Within r2SCAN+rVV10, the cubic ScF$_3$(100)/cubic BaSnO$_3$(100) interface is found to have a work of separation (WoS) of 0.39 J/m², a shortest interfacial contact distance of 2.15 Å and an interfacial dipole shift of -1.01 eV.